Calculated properties

compound	symmetry	system	functional	remark	surface energy [J/m2]	observed
ordered BiSbSe0.5Te2.5	Cm	(010) facet, 6.4 Å thick film	GGA-PBEsol	-	0.43	-
Ta	Im-3m	(110) facet, 11.6 Å thick film	EAM (force field)	-	1.97	Ta (Im-3m): mean surface energy 2.5 J/m² (solid-vapor, at the melting point)
ordered InP0.5As0.5	R3m	(11-20) facet, 4.2 Å thick film	GGA-PBEsol	-	0.50	-
LaH3	Fm-3m	(110) surface, 11.8 Å film	DFT-LDA	doubtful: it includes the strain energy of another functional's geometry	0.96	-
wurtzite AlP	P63mc	(10-10) surface, 13.5 Å film	MS2	doubtful: it includes the strain energy of another functional's geometry	0.94	-
chalcopyrite AgGaS2	I-42d	(110) facet, 14.0 Å thick film	SevenNet-l3i5 (machine-learned potential)	-	0.35	-
ordered GaP0.5As0.5	P3m1	(11-20) facet, 5.9 Å thick film	PET-OMAD-S (machine-learned potential)	-	0.70	-
BaSi	Cmcm	(100) surface, 9.9 Å film	PET-OMAD-S (machine-learned potential)	-	0.64	-
NiCu3	Pmmm	(110) facet, 8.2 Å thick film	GGA-PBEsol	-	1.78	-
HfSnO4	Cmmm	(100) facet, 13.6 Å thick film	SevenNet-0+D3(BJ) (machine-learned potential)	-	1.16	-
NbMo	Cmmm	(100) facet, 12.9 Å thick film	GGA-PBE	-	3.02	-
ordered PbTe0.5S0.5	P4/mmm	(110) facet, 9.4 Å thick film	rev-vdW-DF2	doubtful: it includes the strain energy of another functional's geometry	0.33	-
MgZn2-type BaMg2	-	(10-10) facet, 16.8 Å thick film	AM05	doubtful: it includes the strain energy of another functional's geometry	0.67	-
ordered Sn0.5Si0.5O2	P2_12_12	(010) facet, 9.8 Å thick film	DFT-LDA	doubtful: it includes the strain energy of another functional's geometry	1.32	-
ordered In0.5Ga0.5N	P3m1	(11-20) facet, 6.7 Å thick film	PET-OMat-S (machine-learned potential)	-	1.22	-
Zn3STe2	Cm	(010) facet, 12.6 Å thick film	GGA-PBEsol	doubtful: it includes the strain energy of another functional's geometry	0.33	-